Calculated properties

Calculations on Ni$_{4}$Zn (space group I4/m) with MACE-MPA-0 (machine-learned potential) yield a heat of formation of -0.08 eV/atom.
Calculations on TiRhCu (space group I4mm) with r²SCAN+SOC (remark: doubtful: it includes the strain energy of another functional's geometry) yield a heat of formation of -0.52 eV/atom.
With DFT (r2SCAN), we obtain for Ba$_{2}$AuIn$_{3}$Al$_{4}$ (space group P$\bar{4}$m2) a heat of formation of -0.42 eV/atom.
With r²SCAN+D3(BJ), we obtain for InAl$_{2}$Se$_{3}$ (space group C2/m) a heat of formation of -0.74 eV/atom.
With DFT (r2SCAN), we obtain for Ca$_{2}$RhN$_{2}$ (space group I4/mmm) a heat of formation of -0.71 eV/atom.
Calculations on Mn$_{5}$Co (space group Cmmm) with SevenNet-l3i5 (machine-learned potential) yield a heat of formation of -0.03 eV/atom.
With hybrid DFT (HSE06), we obtain for ordered ZnSnP$_{0.5}$Sb$_{1.5}$ (space group C2) (remark: doubtful: it includes the strain energy of another functional's geometry) a heat of formation of -0.13 eV/atom.
Calculations on Cs$_{6}$AgAu$_{3}$I$_{2}$ (space group C2) with DFT (r2SCAN) yield a heat of formation of -0.75 eV/atom.
With rMS-RPBEl, we obtain for double perovskite La$_{2}$ZnPtO$_{6}$ (remark: doubtful: it includes the strain energy of another functional's geometry) a heat of formation of -2.07 eV/atom.
Calculations on RuPt$_{2}$Au (space group R$\bar{3}$m) with DFT (r2SCAN) yield a heat of formation of 0.06 eV/atom.
Calculations on ZrRhCuIn (space group F$\bar{4}$3m) with DFT (r2SCAN) yield a heat of formation of -0.52 eV/atom.
Calculations on ordered In$_{0.6}$Ga$_{0.2}$Al$_{0.2}$As$_{0.6}$Sb$_{0.4}$ (space group Cm) with DFT-PBEsol yield a heat of formation of -0.16 eV/atom.
Calculations on CaPt2AlSi (space group P4/nmm) with hybrid DFT (HSE06) (remark: doubtful: it includes the strain energy of another functional's geometry) yield a heat of formation of -1.10 eV/atom.
Calculations on ZnGa$_{2}$Po$_{2}$Te$_{2}$ (space group C2) with DFT (LDA) (remark: doubtful: it includes the strain energy of another functional's geometry) yield a heat of formation of -0.17 eV/atom.
With DFT-PBEsol, we obtain for Cu$_{4}$As (space group I4/m) a heat of formation of 0.03 eV/atom.
Calculations on TiV$_{2}$Mn (space group Immm) with DFT (r2SCAN) yield a heat of formation of -0.08 eV/atom.
With DFT (r2SCAN), we obtain for NaCoNi$_{2}$O$_{6}$ (space group C2/m) a heat of formation of -1.28 eV/atom.
With PET-OMat-S (machine-learned potential), we obtain for ordered MgHf$_{1.5}$Zr$_{0.5}$In (space group Fmmm) a heat of formation of -0.08 eV/atom.
Calculations on ordered Cd$_{0.75}$Zn$_{0.25}$S$_{0.5}$Te$_{0.5}$ (space group P3m1) with DFT (LDA) (remark: doubtful: it includes the strain energy of another functional's geometry) yield a heat of formation of -0.48 eV/atom.
With DFT (LDA), we obtain for Ni$_{6}$TiSiGe$_{3}$ (space group P$\bar{6}$m2) (remark: doubtful: it includes the strain energy of another functional's geometry) a heat of formation of -0.51 eV/atom.
With DFT (r2SCAN), we obtain for Al$_{4}$Ti$_{3}$C$_{6}$ (space group R$\bar{3}$m) a heat of formation of -0.55 eV/atom.
With DFT-PBEsol, we obtain for Er$_{2}$Ru$_{3}$AuSn$_{2}$ (space group P$\bar{4}$m2) a heat of formation of -0.35 eV/atom.
With DFT (r2SCAN), we obtain for Ti$_{2}$FePtSb$_{2}$ (space group I$\bar{4}$2d) a heat of formation of -0.71 eV/atom.
With DFT-PBEsol, we obtain for Y$_{4}$ZnGa$_{3}$ (space group Imm2) a heat of formation of -0.59 eV/atom.